First-principles data

formula; symmetry; case; method; remark; result
CaZrSiF₂; P3m1; -; DFT (r2SCAN); -; mean atomic volume 17.3 Å³ per atom
AsP; P6₃mc; orbitals: As P; r2SCAN+D4; -; calculated electronic band gap of an unsupported layer 2.18 eV
Ir₂B; P6₃/mmc; -; DFT (r2SCAN); -; total magnetic moment per atom 0.00 μ_B/atom
TlAgZn₂As₂Se₆; I222; temperature: 300; Boltzmann equation in PET-MAD, on a structure that the potential relaxed and DFT didn't; -; "mean phonon thermal conductivity κ_ph at 300 K from the Peierls-Boltzmann equation with a learned interatomic potential 0.43 W/mK; BTE-calculated κ_latt in the direction of easiest heat flow at 300 K (ML interatomic potential) 0.46 W/mK; smallest principal value of the MLIP-based BTE lattice thermal conductivity tensor at 300 K 0.38 W/mK; max/min LTC anisotropy at 300 K (MLIP-BTE) 1.21; MLIP-BTE average κ_lat at 300 K with no isotope scattering 0.43 W/mK; average phonon broadening relative to mode frequency at 300 K from the BTE with a machine-learning force field 3.55 %"
Sn8Ge; P1; -; DFT (r2SCAN); -; total magnetic moment per atom 0.00 μ_B/atom
Ra7BaPt2Te2; P3m1; -; r2SCAN+rVV10; -; ΔE_f -0.93 eV per atom
Cu₄Zn₅Al; P4/m; -; DFT (r2SCAN); -; mean atomic volume 12.8 Å³ per atom
K₂Hg₂Cd₄Te₇; P4₂nm; -; hybrid DFT (HSE06); -; calculated energy band gap 1.75 eV
Ag2CuO4; P21/c; -; hybrid DFT (HSE06); -; total magnetic moment per atom 0.00 μ_B/atom
Ba₄PdSb₂; I4̄2d; -; hybrid DFT (HSE06); -; calculated energy band gap 0.86 eV
VW2Se2S2; P-1; -; r2SCAN+rVV10; -; "mass density 8.57 g/cm³; decomposition energy ΔE_d (compound minus competing phases) 120 meV atom⁻¹; cohesive energy 5.48 eV per atom"
NbV₄B₆; Cmmm; -; DFT (r2SCAN); -; "mass density 6.01 g/cm³; decomposition energy ΔE_d (compound minus competing phases) 15 meV atom⁻¹; cohesive energy 6.53 eV per atom; Fermi-level density of states 0.32 per eV per atom"
BiScO3; Pna21; -; DFT (r2SCAN); -; ΔE_f -2.54 eV per atom
Ag2GeTe3; Cc; (13-1) surface; r2SCAN+rVV10; may be polar; surface energy 0.43 J/m²
tetragonal perovskite TiSnO₃; -; -; hybrid DFT (HSE06); -; "density of states effective mass of holes calculated with the HSE06 hybrid functional 0.99 m₀; HSE06 hole complexity factor 2.5; HSE06 hole effective mass along the lightest direction 0.42 m₀; maximum effective mass of holes over all directions with the HSE06 hybrid functional 1.18 m₀; assured valence-band Fermi surface complexity factor N_v*K* from HSE06 2.5; assured hole DOS mass m_dh calculated with the HSE06 hybrid functional 0.99 m₀"
LiPa₂Os₄Sn; P4/mmm; -; DFT (r2SCAN); -; bulk modulus B 184 GPa